When a C atom (in CO; bonded to O, and to Si and Ge of the surface) of reacted CO (inserted into a surface Ge-Si bond) on H:Si₀.₅Ge₀.₅(100)-(2×1) with both atoms of every dimer singly H-terminated (coverage 0.82 per nm²) is calculated with r2SCAN on r2SCAN+rVV10 geometries (remark: one random arrangement of the alloy; other products may be lower), the atoms-in-molecules (AIM) charge on C in the ground state is 0.17 e.

We ran RPBE-D3//r2SCAN+rVV10 on HfCp(NMe2)3 adsorbed on a free sheet of graphene (coverage 0.77 per nm², intact) (remark: not checked against measurements) and found that its E_ads (negative for stable adsorption) is -0.68 eV.

We ran r2SCAN on an O atom (bonded to 4 In at 2.10 to 2.20 Å) in amorphous InGaZnO_x (In/Ga/Zn molar ratio 10/1/1) (defect-free, quenched sample 1) (remark: such values missed their lab check; a learned potential made the glass) and found that its ¹⁷O QCC (C_Q) is 2.52 MHz and its asymmetry parameter of the nuclear quadrupole interaction is 0.71.

We ran LAK on r2SCAN geometries on an O atom (bonded to 2 In and 1 Zn at 1.90 to 2.22 Å) in amorphous In-Ga-Zn oxide (In:Ga:Zn = 2:1:2) (defect-free, quenched sample 4) (remark: such values missed their lab check; a learned potential made the glass; the sign means little, as η is near 1) and found that its ¹⁷O QCC (C_Q) is 5.10 MHz.

When Mn on Ti's site in rock-salt TiN (Fm-3m) is calculated with r2SCAN (remark: not checked against measurements), the trace of the relaxation volume tensor is 1.1 Å^3, the site-projected magnetic moment at the solute, μ_solute is 3.9 Bohr magnetons, the total magnetization change on defect formation is 4.2 Bohr magnetons, the dE_f/dε for biaxial strain in the (001) plane, tension positive is -31 meV/% and the ∂E_form/∂ε for [100] uniaxial loading with free lateral relaxation, tensile strain positive is -13 meV/%.

When tBuCOOH adsorbed on amorphous SiO2 with 4.1 F per nm² (coverage 0.69 per nm², intact) is calculated with r2SCAN+rVV10 (remark: not checked against measurements; one small patch, and a learned potential made the glass; the surface is metastable, as it has a lower form), the E_ads (negative for stable adsorption) is -0.68 eV.

We ran one-shot HSE06 on r2SCAN+rVV10 orbitals and geometries on a free-standing (01-12) film of 3 cation layers cut from α (corundum, R-3c) Ga2O3 (indexed on a 5.0 × 5.0 × 13.4 Å cell, bare) (remark: not checked against measurements; the k-mesh can miss a band edge) and found that its bulk-based electron affinity of the surface with the higher vacuum level is 4.76 eV and its electron affinity from the bulk CBM at the surface with the lower vacuum level is 3.37 eV.

When Nb₃AsTe₃ (P6₃/m, no. 176) (r2SCAN structure) is calculated with LAK, the product of bulk resistivity and electron mean free path for current along a, with constant mean free path is 91.5 ×10⁻¹⁶ Ω m², the ρ₀λ product along c (constant mean free path approximation) is 29.2 ×10⁻¹⁶ Ω m² and the ρ_0λ from the directionally averaged conductivity in the constant-mean-free-path approximation is 53.5 ×10⁻¹⁶ Ω m².

We ran r2SCAN on an O vacancy in amorphous In-Ga-Zn oxide (In:Ga:Zn = 3:2:1) (mean over samples) (remark: a learned potential made the glass; not checked against measurements; the RPA puts such levels lower in energy) and found that its energy separation E_C − E_T for the +2/0 transition between the lowest-energy sites of the two charge states is -0.34 eV.

When the dissociation of adsorbed CH₃CH(CH₂)NC(CH₃)N into adsorbed CH₃C(N)NCH(CH₂)CH₂ and H on the Al/Co-terminated CoAl(110) surface is calculated with rev-vdW-DF2 (remark: not checked against measurements), the ΔE_r (each adsorbed species calculated separately) is 0.00 eV.

We ran r2SCAN-D4//ωB97X-D3(BJ) on Ga⁻ production from gas-phase GaBr by electron attachment with Br atom loss (remark: not checked against measurements; an atom's spin-orbit lowering may be too small) and found that its thermochemical threshold E_th(0 K) is 3.83 eV.

We ran LDA on polar orthorhombic (Pca21) ZrO2 with La on 6.25% of the cation sites and Nb on 6.25% of the cation sites (stress-free, one quasi-random Zr28La2Nb2O64 cell, lowest unconstrained path found for polarization reversal in 32 formula units) (remark: not checked against measurements; its saddle is one of uniform reversal) and found that its ferroelectric switching energy barrier is 17.6 meV per formula unit.

When the third transition state (TS3) on the pathway in which HF₂⁻ attacks GeH₂(OH)-SnH₃ (a cluster representing GeSn) in water and cleaves its Ge–Sn bond (3 further explicit waters, etchant at 1 mol/L, direct path with no adduct; at this point: H transfer) is calculated with B3LYP-D4/C-PCM, the Ge–Sn distance to the leaving group is 4.700 Å and the imaginary-mode frequency ν_i (magnitude) is 1310 cm^-1.

When the reaction N-[C4H8O]* + Hf(OtBu)4 → N-Hf(OtBu)3* + [C4H8O]OtBu* (Hf(OtBu)4 = tetrakis(tert-butoxo)hafnium) at a full inhibitor layer of butanal (bound by butanal → C4H8O*; 0.9 per nm²) on NH₂/NH-terminated amorphous Si₃N₄ (4.3 NH₂/nm², 4.3 NH/nm²) (1.16 nm² cell) is calculated with rev-vdW-DF2//r2SCAN+rVV10 (remark: not checked against measurements; a higher saddle may lie on the way; an unconfirmed saddle; crowded by its periodic images; its edge-sharing tetrahedra may be unusually reactive; one patch of a glass that a learned potential made; the slab has a lower form), the activation barrier from the adsorbed state is 2.66 eV.

We ran RPBE on rescaled r2SCAN geometries on a self-supporting film (orientation (100), thickness 0.75 nm) of RuAl (Pm-3m, no. 221) (5 atomic layers, both faces Al-terminated) (remark: this method missed its lab check on elements' work functions) and found that its WF is 3.06 eV.

When one P atom on free-standing pristine monolayer h-BN is calculated with rev-vdW-DF2 on r2SCAN+rVV10 geometries (remark: r2SCAN+rVV10 missed the one such barrier measured; bonds of the sheet break open; the guest pulls one of the sheet's atoms from its place; the atom probably desorbs more easily than it passes; assumes that the spin changes freely; partly strain, at r2SCAN+rVV10's lattice constant), the ΔE‡ for passage through the sheet (from the landing site) is 5.64 eV.

When cadmium-doped InAs (F-43m) with a dopant concentration of 5.6×10²⁰ atoms/cm³ (3.12% of the indium replaced) (periodic array of neutral dopants, at the undoped r2SCAN+rVV10 lattice, no spin-orbit coupling) is calculated with TASK on r2SCAN geometries (remark: the same calculation in HSE06 missed its lab check), the calculated Δ(E_C − E_V) on doping for the host-like band edges is 0.000 eV.

When SiCl₃Br⁺ → Br⁺ + SiCl₃ in the gas phase is calculated with ωB97M-V//ωB97X-D3(BJ) (remark: not checked against measurements), the D(0 K) is 4.83 eV.

We ran ωB97M-V//ωB97X-D3(BJ) on gaseous FeCl2(CO)⁺ (cation of: carbonyldichloroiron) and found that its spin multiplicity of the ground state is 6.

We ran B2GP-PLYP-D3(BJ)//ωB97X-D3(BJ) on the gas-phase dissociative electron attachment e⁻ + HfMe3 → HfMe2 + CH3⁻ (remark: not checked against measurements; the spin-orbit correction may lower a closed shell slightly too much) and found that its thermochemical threshold E_th(0 K) is 3.10 eV.

We ran r2SCAN on HSE06 geometries on phosphorus replacing silicon (PSi) in sinoite (Si₂N₂O) (charge 0, spin 1/2, about C1 symmetry, nucleus: P with 1 O at 1.69 Å and 3 N at 1.70 to 1.81 Å, part of the defect and with the most spin) (remark: this charge is never the stable one) and found that its N↑ − N↓ in the atom's Voronoi cell is 0.464 electrons.

When the surface reaction SiN(CH₃)₂* + H* → HN(CH₃)₂* + Si* on the Si-terminated NbSi₂(10-12) surface is calculated with r2SCAN+rVV10//rev-vdW-DF2 (remark: not checked against measurements), the ΔE_r (each adsorbed species calculated separately) is 0.51 eV.

When a C atom (bonded to 3 H and C) of intact adsorbed Si(nPr)Cl3 on bare Mo(110) (coverage 0.89 per nm²) is calculated with r2SCAN on r2SCAN+rVV10 geometries (remark: at best metastable, as a reacted form is lower), the atoms-in-molecules (AIM) charge on C in the ground state is 0.02 e, the net Bader charge of the core-ionized carbon atom, core-hole charge included is -1.12 e and the Bader electrons gained by the adsorbate upon core-hole creation (overestimates the charge transfer) is 0.37.

When a zirconium interstitial (Zrᵢ) in Al₃Zr (Pm-3m, no. 221) is calculated with RPBE + defect scattering theory (remark: not checked against measurements), the residual resistivity per atomic percent in the dilute limit is 14.8 μΩ cm per at.%.